Relaxed structures from a DFT study of interstitial O near the interface of Al2O3 on Ge(001)

They can include metastable forms and reference structures, such as a clean host or a free molecule. Learned potentials proposed many of the starting structures, and made any amorphous part.

A periodic cell (Al104Ge192H8O181, charge -2), relaxed in HSE06:
485
Lattice="11.3521 11.3521 0 -11.3521 11.3521 0 0.9681 0.4424 29.8057" pbc="T T T"
Ge -5.622 8.344 0.105
O 8.557 8.745 0.09
Ge -6.998 15.651 0.449
Ge 4.993 10.538 0.452
Ge 2.04 13.287 0.537
Ge 4.388 15.543 0.52
Ge -3.87 12.972 0.62
Ge -1.66 9.66 0.746
Ge 7.453 12.76 0.686
Ge -9.054 13.373 0.655
Ge -0.741 16.227 0.745
Ge 0.969 6.534 0.823
Ge 7.475 7.461 0.822
Ge 1.109 17.896 0.824
Ge -0.972 4.944 0.899
Ge -1.454 21.067 0.881
Ge 0.265 3.05 1.851
Ge -2.867 6.204 1.889
Ge 3.308 11.621 1.912
Ge -5.42 14.351 1.921
Ge 0.271 14.361 1.941
Ge 3.009 5.756 1.957
Ge 0.092 8.473 2.039
Ge 5.832 8.786 2.005
Ge 6.02 14.305 1.97
Ge 3.072 17.052 2.022
Ge -7.46 10.916 2.095
Ge -2.65 11.431 2.066
Ge -2.518 17.182 2.097
Ge 0.246 19.803 2.094
Ge 8.804 11.441 2.196
Ge -5.851 8.961 2.446
Ge 1.665 10.083 3.186
Ge -3.881 4.463 3.326
Ge 4.431 7.243 3.328
Ge -9.544 9.997 3.273
Ge -1.032 1.592 3.386
Ge 1.704 4.28 3.443
Ge -6.671 12.83 3.433
Ge -1.142 12.869 3.36
Ge -4.044 15.765 3.397
Ge -6.909 7.088 3.547
Ge -1.26 7.116 3.548
Ge 7.347 10.015 3.531
Ge 4.622 12.936 3.479
Ge 1.729 15.62 3.495
Ge -3.959 10.041 3.578
Ge -1.178 18.556 3.624
Ge 3.038 8.68 4.748
Ge -2.556 2.948 4.79
Ge 0.298 5.746 4.843
Ge 5.912 5.865 4.794
Ge -10.969 11.467 4.752
Ge 0.319 11.469 4.766
Ge -8.196 14.225 4.806
Ge -2.573 14.317 4.791
Ge -5.357 5.71 4.857
Ge -8.307 8.579 4.894
Ge 5.973 11.482 4.91
Ge 3.16 14.27 4.925
Ge 0.299 17.082 4.899
Ge -2.545 8.6 4.952
Ge -5.324 11.496 4.972
Ge -2.586 19.997 4.971
Ge -1.133 4.346 6.24
Ge 1.675 7.222 6.225
Ge 4.493 10.045 6.221
Ge -6.807 15.715 6.203
Ge -1.081 21.439 6.242
Ge -4.006 7.193 6.307
Ge -6.821 10.031 6.258
Ge -1.115 10.081 6.257
Ge -9.601 12.85 6.267
Ge -3.909 12.916 6.331
Ge 1.704 12.851 6.277
Ge 7.417 12.901 6.28
Ge -1.155 15.691 6.267
Ge 4.559 15.717 6.312
Ge 1.654 18.535 6.338
Ge -4.02 18.556 6.309
Ge 3.126 5.794 7.63
Ge 0.286 2.939 7.656
Ge -2.54 5.768 7.675
Ge -5.412 8.633 7.7
Ge 0.274 8.631 7.675
Ge 5.916 8.655 7.681
Ge -8.209 11.437 7.7
Ge 3.126 11.441 7.695
Ge -2.494 11.488 7.725
Ge 8.841 11.482 7.689
Ge -5.386 14.339 7.683
Ge 0.275 14.293 7.687
Ge 5.974 14.291 7.715
Ge -2.561 17.128 7.686
Ge 3.131 17.133 7.716
Ge 0.243 19.982 7.715
Ge -1.109 1.549 9.113
Ge 1.705 4.378 9.073
Ge -1.146 7.203 9.11
Ge 4.522 7.211 9.077
Ge 1.694 10.036 9.088
Ge -3.966 10.058 9.102
Ge 7.38 10.058 9.091
Ge -6.793 12.885 9.104
Ge -1.105 12.901 9.148
Ge 4.548 12.865 9.123
Ge -3.957 15.721 9.112
Ge 1.695 15.716 9.119
Ge 7.41 15.714 9.103
Ge -1.171 18.555 9.138
Ge 4.532 18.576 9.115
Ge 1.698 21.393 9.093
Ge 3.091 2.927 10.512
Ge 0.303 5.798 10.535
Ge 5.978 5.82 10.473
Ge -2.567 8.628 10.538
Ge 3.092 8.615 10.496
Ge 0.33 11.477 10.519
Ge 11.668 11.482 10.505
Ge -2.551 14.306 10.548
Ge 3.09 14.263 10.538
Ge 8.809 14.3 10.538
Ge 5.989 17.157 10.476
Ge 3.09 19.978 10.513
Ge 8.76 8.631 10.551
Ge -5.346 11.502 10.55
Ge 6.003 11.487 10.557
Ge 0.291 17.151 10.555
Ge 4.557 4.38 11.823
Ge 4.562 15.728 11.829
Ge -1.093 4.335 11.945
Ge -6.846 10.068 11.876
Ge -1.128 10.099 11.886
Ge 4.504 10.051 11.876
Ge 10.218 10.103 11.883
Ge 1.685 1.515 12.003
Ge -4.004 7.2 11.962
Ge 7.332 7.202 11.975
Ge 1.692 7.253 11.979
Ge -3.919 12.899 12.025
Ge 1.689 12.856 12.027
Ge 7.435 12.898 12.018
Ge -1.102 15.687 11.96
Ge 1.689 18.609 11.989
Ge -2.515 5.769 13.326
Ge 3.173 5.76 13.263
Ge 5.85 8.65 13.323
Ge -5.491 8.653 13.308
Ge -5.416 14.393 13.316
Ge 5.94 14.386 13.319
Ge -2.524 17.123 13.333
Ge 3.175 17.113 13.264
Ge 0.267 8.761 13.361
Ge -8.215 11.424 13.397
Ge 3.143 11.41 13.407
Ge -2.402 11.496 13.425
Ge 8.945 11.497 13.425
Ge 0.262 20.119 13.362
Ge 0.205 2.864 13.464
Ge 0.203 14.214 13.472
Ge -4.011 10.087 14.603
Ge 7.336 10.089 14.605
Ge 1.795 4.308 14.653
Ge -1.172 7.308 14.691
Ge -6.708 12.845 14.722
Ge 4.648 12.839 14.728
Ge 1.797 15.659 14.655
Ge -1.175 18.663 14.691
Ge 4.467 7.185 14.77
Ge -3.891 15.668 14.786
Ge 7.466 15.67 14.783
Ge 4.475 18.544 14.761
Ge 1.641 10.141 14.926
Ge 1.644 21.499 14.922
Ge -1.229 12.969 15.149
Ge 10.123 12.974 15.144
Ge 0.409 5.89 15.84
Ge 0.412 17.246 15.834
Ge 6.266 6.049 16.003
Ge -5.083 6.051 16
Ge -2.807 8.579 16.04
Ge 8.54 8.578 16.037
Ge -4.912 11.843 15.98
Ge 6.445 11.844 15.988
Ge -8.25 14.139 16.112
Ge 3.104 14.137 16.115
Ge 2.778 8.351 16.165
Ge 2.785 19.707 16.16
Ge -3.423 13.817 16.387
Ge 7.928 13.822 16.389
Ge 0.574 0.437 16.568
Ge 0.574 11.787 16.574
O -3.897 7.246 16.681
O 7.451 7.247 16.681
O 1.493 7.062 16.831
O 1.501 18.416 16.823
H -0.311 5.207 17.02
H -0.306 16.569 17.018
O 1.767 1.907 17.097
O 1.768 13.257 17.099
O -2.252 9.492 17.387
O 9.093 9.493 17.384
H -5.437 11.472 17.352
H 5.927 11.479 17.365
O -4.965 14.497 17.379
O 6.385 14.493 17.38
O -7.76 9.107 17.476
O 3.588 9.113 17.473
O 3.583 3.542 17.649
O 5.786 5.843 17.729
O 3.585 14.893 17.651
O 5.785 17.197 17.725
O 0.355 10.995 18.087
O -2.642 13.676 18.059
O 8.708 13.679 18.062
O 0.355 22.343 18.078
O -4.869 9.154 18.209
O 6.475 9.153 18.208
Al -6.1 15.571 18.402
Al 5.253 15.573 18.403
Al -4.745 7.351 18.548
Al 6.597 7.351 18.55
Al 1.843 3.152 18.575
Al 0.988 6.757 18.593
Al 1.842 14.499 18.576
Al 0.986 18.105 18.582
Al -6.561 9.172 18.694
Al 4.783 9.173 18.694
O 1.688 5.091 18.807
O 1.689 16.44 18.803
O 0.06 3.064 18.981
Al -2.991 9.365 18.997
Al 8.35 9.365 18.99
Al -4.299 13.757 18.976
Al 7.052 13.762 18.983
O 0.06 14.41 18.986
O 1.261 8.324 19.19
O -5.554 12.607 19.193
O 5.79 12.621 19.213
O 1.255 19.671 19.184
O -0.6 6.203 19.339
O -0.605 17.554 19.322
O -3.204 7.572 19.389
Al 0.347 9.781 19.387
O -3.213 18.925 19.391
Al 0.344 21.129 19.377
Al -1.486 13.569 19.547
Al 9.867 13.576 19.541
O -6.284 7.677 19.581
O 5.058 7.678 19.579
O -4.758 15.289 19.735
O 6.602 15.302 19.727
O 4.365 4.781 19.824
O -1.283 9.157 19.838
O 4.367 16.126 19.831
O -1.29 20.512 19.83
O -6.886 10.397 19.922
O 4.457 10.394 19.926
Al -0.149 4.576 20.035
O 7.713 10.658 20.037
Al -0.154 15.93 20.027
O -3.627 10.651 20.052
O 2.493 3.017 20.223
Al -5.31 11.284 20.206
Al 6.029 11.287 20.211
O 2.494 14.367 20.226
Al 2.71 4.931 20.33
Al -1.561 7.434 20.335
O -3.242 13.24 20.344
Al 2.709 16.279 20.328
Al -1.564 18.785 20.323
O 8.111 13.244 20.351
O 10.266 12.051 20.55
O -1.086 12.052 20.568
O -1.578 3.732 20.685
O 1.362 10.697 20.697
O -1.592 15.097 20.669
O 1.364 22.05 20.685
O 2.951 6.58 21.08
Al -8.247 10.484 21.079
Al 3.099 10.475 21.091
Al -5.733 15.785 21.136
Al 5.63 15.777 21.136
O 2.958 17.927 21.079
O 1.064 4.966 21.277
Al 4.525 7.503 21.273
Al 8.541 11.664 21.344
O 1.06 16.325 21.27
Al 4.53 18.85 21.272
Al -2.819 11.672 21.37
Al 11.625 11.794 21.643
Al -2.956 14.483 21.595
Al 8.417 14.464 21.618
O 5.652 6.131 21.692
O -0.189 7.377 21.734
Al 0.271 11.79 21.665
O 5.656 17.476 21.701
O -0.189 18.73 21.7
O -2.577 6.981 21.814
O -2.571 18.332 21.815
Al 2.73 2.397 21.87
Al 1.393 6.609 21.929
Al 2.731 13.733 21.866
Al 1.394 17.973 21.908
O -7.84 8.997 21.99
O 3.513 8.995 22.009
O -5.063 11.545 21.971
O 6.276 11.521 21.98
O -7.89 12.015 21.995
O 3.462 12.005 22.004
O -5.104 8.509 22.112
O 6.247 8.51 22.093
O 4.595 14.629 22.053
O -6.795 14.664 22.057
O 0.975 1.894 22.309
Al -4.276 6.977 22.287
Al 7.075 6.979 22.273
O 0.982 13.243 22.324
O -4.098 15.584 22.319
O 7.277 15.579 22.324
O 8.818 13.009 22.573
O -2.53 13.05 22.566
O -2.849 10.345 22.692
O 8.5 10.325 22.652
Al -6.425 11.965 23.033
Al 4.92 11.951 23.05
Al -1.303 18.462 23.048
Al -1.329 7.109 23.065
Al -4.582 9.855 23.127
Al 6.761 9.858 23.101
O 11.281 10.882 23.142
O -0.062 10.884 23.165
O 2.576 3.249 23.495
O 2.599 14.6 23.476
O 1.724 6.679 23.584
O 1.694 18.086 23.568
Al -7.492 9.081 23.745
Al 3.851 9.079 23.771
O -6.238 10.387 23.825
O 5.12 10.377 23.847
Al -7.054 14.82 23.808
Al 4.317 14.79 23.797
Al 9.761 10.239 23.932
O -3.953 17.799 23.939
Al 0.89 2.699 24.033
O -3.943 6.444 23.953
Al -1.577 10.258 23.992
Al 0.921 14.058 24.051
Al 7.122 15.941 24.086
Al -4.249 15.953 24.086
O -0.975 5.783 24.215
O -1.402 8.449 24.201
O -0.955 17.154 24.228
O -1.323 19.818 24.164
O -6.504 13.188 24.286
Al -2.455 13.232 24.276
O 4.837 13.165 24.311
Al 8.874 13.175 24.291
O 4.394 18.93 24.333
O -1.052 2.887 24.389
O 4.44 7.602 24.365
O -1.026 14.292 24.402
O -3.958 14.148 24.537
O 7.374 14.11 24.522
O -6.055 16.142 24.511
O 5.304 16.116 24.5
Al 1.05 22.263 24.55
O -8.752 10.034 24.629
Al 1.047 10.926 24.593
Al 0.766 5.932 24.725
O 2.592 10.033 24.652
Al 0.788 17.293 24.72
O -4.242 9.107 24.834
O 7.145 9.109 24.817
O 1.318 1.236 25.022
O 9.053 11.539 24.965
O -2.289 11.615 24.954
O 1.332 12.606 25.06
O 0.84 4.239 25.167
O 0.938 15.614 25.16
Al -1.404 4.385 25.368
Al 4.884 6.357 25.439
Al -3.676 7.482 25.379
Al 7.643 7.458 25.371
Al -1.422 15.779 25.378
Al 4.879 17.683 25.378
O -3.188 4.69 25.647
O -0.165 10.071 25.577
O -0.089 21.409 25.597
O -3.192 16.093 25.653
Al -0.618 19.619 25.934
Al -0.678 8.254 25.974
Al -6.148 12.836 26.029
O 0.647 7.01 26.112
O 6.601 11.718 26.146
Al 5.192 12.806 26.055
O 0.691 18.349 26.135
O -4.751 11.747 26.179
Al -4.879 9.994 26.312
Al 6.421 9.965 26.251
Al -4.02 14.606 26.301
Al 7.331 14.557 26.279
O -5.043 6.853 26.395
Al -8.103 10.184 26.35
Al 3.245 10.161 26.387
O -7.622 11.964 26.427
O -2.295 18.996 26.391
O 6.337 6.885 26.463
O -2.313 7.598 26.478
O 3.729 11.949 26.477
O 2.739 3.123 26.664
O 3.728 5.917 26.695
Al 8.423 11.638 26.697
Al -2.889 11.709 26.683
Al -9.241 12.819 26.707
O 2.8 14.482 26.683
O 3.805 17.27 26.74
Al 2.14 12.821 26.787
O -2.762 13.542 26.82
O 8.561 13.457 26.798
O -5.653 14.335 26.77
O 5.709 14.301 26.807
O -6.475 9.555 26.878
O 4.877 9.6 26.907
Al 0.942 15.237 26.936
Al 0.875 3.841 26.953
O -0.929 4.028 27.027
O 2.733 8.531 26.985
O -0.864 15.469 27.015
O 2.719 19.911 26.983
O -3.27 9.988 27.136
O -9.633 11.03 27.244
O 1.684 10.994 27.213
Al 2.089 6.87 27.271
O 7.921 9.951 27.298
Al 2.155 18.221 27.282
O 0.575 2.157 27.457
Al -0.092 10.576 27.451
O 0.613 13.581 27.475
Al -0.052 21.915 27.454
Al 3.371 4.422 27.614
O 9.993 11.712 27.576
O -1.32 11.806 27.554
O -0.633 20.253 27.649
O -0.61 8.899 27.665
Al 10.135 13.605 27.744
Al -1.173 13.674 27.747
Al 3.47 15.736 27.653
O 1.698 5.136 27.806
Al 8.991 8.67 27.931
O 1.794 16.487 27.866
Al -5.033 6.741 28.15
Al -2.347 8.734 28.05
Al 6.399 6.843 28.279
Al 3.869 20.047 28.4
Al 3.822 8.587 28.466
H -6.543 12.37 28.556
O -3.679 7.72 28.795
O 6.09 16.54 28.84
O 7.998 7.505 28.894
H 5.549 10.469 28.903
O -5.004 16.594 28.942
O 2.498 7.317 28.988
O 5.222 7.788 29.041
O -5.013 10.231 29.022
Al 2.1 11.038 28.999
Al -9.195 11.142 29.029
O 2.576 12.714 28.991
O 2.635 18.703 28.991
O -6.091 7.817 29.126
H -0.319 5.063 29.247
O -8.811 12.801 29.193
H -0.338 16.408 29.168
O 3.943 3.958 29.272
O 0.398 10.787 29.296
O 0.458 22.093 29.304
O 3.291 9.942 29.435
O -7.956 10.043 29.385
O -4.126 12.669 29.392
O 9.516 13.923 29.369
O -1.659 14.063 29.408
O 3.931 15.112 29.403
Ge -5.641 11.768 29.605
O -2.086 9.411 29.747
O 7.272 12.082 29.715
